Computed values

Calculations on a neutral Si-on-Mn antisite (Si_Mn) in YMnSi (Pnma) (24-atom supercell) with PBEsol yield a DOS near EF (about ±0.4 eV) of 0.807 states/eV per atom, a DOS spin polarization near EF of -3.56 %, a net spin magnetisation per cell of 3.184 Bohr magnetons and a max. atomic spin moment ms of 2.849 Bohr magnetons.

Calculations on Ta2RhCo (Pmmm) with GAM yield a DOS near EF (about ±0.4 eV) of 1.015 states/eV per atom.

Calculations on a neutral C monovacancy (V_C) (next to 1 Cr, 3 Hf and 2 Ti) in Hf4TiCrC4 (C2/m) (30-atom supercell) with HSE06 yield a DOS near EF (about ±0.4 eV) of 0.435 states/eV per atom.

Calculations on substitutional Nb on the W site (Nb_W) in hexagonal WC (1-in-18 replacement) with AM05 yield a DOS near EF (about ±0.4 eV) of 0.214 states/eV per atom.

With r2SCAN, we obtain for Fe2Pt2Ni3 (I4/mmm) a DOS near EF (about ±0.4 eV) of 0.956 states/eV per atom, a DOS spin polarization near EF of -63.49 % and a max. atomic spin moment ms of 3.132 Bohr magnetons.

With r2SCAN+SOC, we obtain for substitutional Cd on the Ga site (Cd_Ga) in Y3NiIn2Ga3 (P31m) (1-in-9 replacement) a DOS near EF (about ±0.4 eV) of 0.357 states/eV per atom.

With rVV10, we obtain for Sb substituting for S in Hf3SSe3Te2 (P3m1) (1 in 4) a DOS near EF (about ±0.4 eV) of 0.244 states/eV per atom.

With LDA, we obtain for Au substituting for Ag (site 5 of 5) in Co4Ag5Cu3 (P3m1) (20% Au) a DOS near EF (about ±0.4 eV) of 0.764 states/eV per atom, a DOS spin polarization near EF of -55.76 %, a net spin magnetisation per cell of 6.611 Bohr magnetons and a max. atomic spin moment ms of 1.742 Bohr magnetons.

Calculations on substitutional Ga on the Al site (Ga_Al) in MnAlSi (P4/nmm) (1-in-8 replacement) with r2SCAN yield a DOS near EF (about ±0.4 eV) of 0.323 states/eV per atom, a DOS spin polarization near EF of 17.99 %, a net spin magnetisation per cell of 16.96 Bohr magnetons and a max. atomic spin moment ms of 2.280 Bohr magnetons.

With r2SCAN, we obtain for a neutral Nb-on-Ga antisite in Nb6AlGa (Pm-3) (32-atom cell) a DOS near EF (about ±0.4 eV) of 1.072 states/eV per atom.

With r2SCAN, we obtain for a neutral Pd monovacancy (v_Pd) (site 2 of 5) in MgVPd14 (P4/mmm) (32-atom supercell) a DOS near EF (about ±0.4 eV) of 1.091 states/eV per atom, a DOS spin polarization near EF of 22.85 %, a net spin magnetisation per cell of 0.190 Bohr magnetons and a max. atomic spin moment ms of 1.730 Bohr magnetons.

Calculations on substitutional Ga on the Sn site (Ga_Sn) in SrMg2SnSi (I4mm) (1-in-5 replacement) with M06-SX yield a DOS near EF (about ±0.4 eV) of 0.240 states/eV per atom.

Calculations on MoP2 (Cmc21) with r2SCAN+SOC yield a DOS near EF (about ±0.4 eV) of 0.167 states/eV per atom.

Calculations on a neutral S monovacancy (V_S) (site 4 of 4) in Ti3S4Se2 (P3m1) (36-atom supercell) with optB88-vdW yield a DOS near EF (about ±0.4 eV) of 0.475 states/eV per atom.

Calculations on Ta substituting for Mo (site 4 of 4) in W3Mo8 (C2/m) (1 in 24) with r2SCAN yield a DOS near EF (about ±0.4 eV) of 0.520 states/eV per atom.

With r2SCAN, we obtain for Au substituting for W in hP12-WB2 (P63/mmc) (25% Au) a DOS near EF (about ±0.4 eV) of 0.256 states/eV per atom.

With HSE03, we obtain for a neutral K vacancy in K2HfTaO6 (Fm-3m) (40-atom cell) a DOS near EF (about ±0.4 eV) of 0.487 states/eV per atom.

Calculations on Hg substituting for Al in Zr5AlSb3 (P63/mcm) (1 in 4) with HSE06 yield a DOS near EF (about ±0.4 eV) of 0.380 states/eV per atom.

With r2SCAN, we obtain for substitutional N on the C site (N_C) (site 5 of 6) in HfTa2Nb3C6 (P3m1) (1-in-24 replacement) a DOS near EF (about ±0.4 eV) of 0.293 states/eV per atom.

With HSEsol, we obtain for PtAg3 (Pm-3m) a DOS near EF (about ±0.4 eV) of 0.235 states/eV per atom.

With LDA+U, we obtain for IrAlO4 (Cmmm) a DOS near EF (about ±0.4 eV) of 0.460 states/eV per atom.

With r2SCAN, we obtain for substitutional Sb on the Ge site (Sb_Ge) in Mg2YCu2Ge2 (R-3m) (1-in-8 replacement) a DOS near EF (about ±0.4 eV) of 0.216 states/eV per atom.

Calculations on IrNi3Si4 (R3) with HSE06 yield a DOS near EF (about ±0.4 eV) of 0.188 states/eV per atom.

Calculations on a neutral Ta monovacancy (V_Ta) in NaSrTa2O6 (Cmmm) (30-atom supercell) with HSE06 yield a DOS near EF (about ±0.4 eV) of 0.367 states/eV per atom.

Calculations on a neutral Nb vacancy in NbMoSi (Pnma) (24-atom cell) with r2SCAN yield a DOS near EF (about ±0.4 eV) of 0.570 states/eV per atom.

Calculations on Sc6Mn3AlGa2C3 (C2/m) with WC yield a DOS near EF (about ±0.4 eV) of 0.466 states/eV per atom.

Calculations on substitutional Pd on the Ir site (Pd_Ir) in IrAl3 (P63/mmc) (Pd doping level: 12.5%) with vdW-DF2 yield a DOS near EF (about ±0.4 eV) of 0.245 states/eV per atom.

With HSE06, we obtain for Ta substituting for Zr (site 2 of 3) in Zr3TiSb2As2 (P3m1) (1 in 12) a DOS near EF (about ±0.4 eV) of 0.262 states/eV per atom.

Calculations on Sr2CaCu2 (P4/mbm) with HSE06 yield a DOS near EF (about ±0.4 eV) of 0.532 states/eV per atom.

With r2SCAN+D3(BJ), we obtain for HfZrTa2Se8 (C2/m) a DOS near EF (about ±0.4 eV) of 0.364 states/eV per atom.

Calculations on Cu substituting for Au in ZrAu2Ga (Fm-3m) (1 in 16) with PBEsol yield a DOS near EF (about ±0.4 eV) of 0.360 states/eV per atom.

Calculations on Mg6Ga5Al (Immm) with rMS-RPBEl yield a DOS near EF (about ±0.4 eV) of 0.344 states/eV per atom.